Within HSE06, scandium on the niobium site (Sc$_{\mathrm{Nb}}$) in Ta$_2$NbO$_6$ (P4$_2$/mnm) (site fraction 1/4) (remark: doubtful: a missing or small moment may come from starting with too little spin, or none) is found to have a density of states within about 0.4 eV of the Fermi level of 0.200 states/eV per atom.

Sb substituting for Cu in Pt7Cu (Fm-3m) (1 in 4) was studied in HISS (remark: doubtful), where its density of states within about 0.4 eV of the Fermi level equals 0.752 states/eV per atom.

Within MS-B86bl, hafnium on the vanadium site (Hf$_{\mathrm{V}}$) in NiV$_2$Se$_6$ (C2/m) (site fraction 1/6) is found to have a density of states within about 0.4 eV of the Fermi level of 0.324 states/eV per atom.

Within r²SCAN+D3(BJ)-ATM, a neutral platinum vacancy defect (Va$_{\mathrm{Pt}}$) (site 2 of 4) in VPt$_4$SSe$_9$ (P3m1) (45 atoms per supercell) is found to have a density of states within about 0.4 eV of the Fermi level of 0.400 states/eV per atom, a spin polarisation near the Fermi level of 31.97 %, a net spin moment of the cell of 5.533 μB and a largest spin moment on one atom of 1.753 μB.

Within PBEsol, neutral interstitial boron (B$_{\mathrm{i}}$) in Ti$_5$Nb$_3$C$_4$ (Cm) (24 atoms per supercell) is found to have a density of states within about 0.4 eV of the Fermi level of 0.552 states/eV per atom.

RhCoHgAl (F-43m) was studied in r²SCAN, where its density of states within about 0.4 eV of the Fermi level equals 0.553 states/eV per atom, its spin polarisation near the Fermi level equals -26.01 % and its largest spin moment on one atom equals 1.553 μB.

Aluminum on the silicon site (Al$_{\mathrm{Si}}$) (next to 4 Hf, 4 Nb and 1 Zr) in ordered Hf$_{0.5}$Zr$_{0.5}$NbSi (I4mm) (site fraction 1/10) was studied in PBEsol, where its density of states within about 0.4 eV of the Fermi level equals 0.517 states/eV per atom.

Within LDA, gold on the cobalt site (Au$_{\mathrm{Co}}$) in ScCoAl$_5$ (P4/mmm) (site fraction 1/4) is found to have a density of states within about 0.4 eV of the Fermi level of 0.327 states/eV per atom.

Within LAK, Ta$_3$V$_8$Au (P3m1) is found to have a density of states within about 0.4 eV of the Fermi level of 0.906 states/eV per atom.

A neutral La vacancy in La2AuZnSi2 (P-6m2) (24-atom cell) was studied in WC, where its density of states within about 0.4 eV of the Fermi level equals 0.529 states/eV per atom.

MgPt$_4$Ni$_4$ (I4/mmm) was studied in HSE06, where its density of states within about 0.4 eV of the Fermi level equals 0.347 states/eV per atom, its spin polarisation near the Fermi level equals -35.45 % and its largest spin moment on one atom equals 1.120 μB.

A neutral aluminum-on-zirconium antisite (Al$_{\mathrm{Zr}}$) (site 3 of 3) in Zr$_3$Ta$_3$Al$_2$C$_4$ (P3m1) (36 atoms per supercell) was studied in r²SCAN, where its density of states within about 0.4 eV of the Fermi level equals 0.302 states/eV per atom.